Simulation summary

Calculations on CaGa in Cmcm, orthorhombic with DFT (r2SCAN) yield an RMS Fermi velocity vF,rms of 6.18 10⁵ m/s and a middle plasma frequency divided by the lowest of 1.2.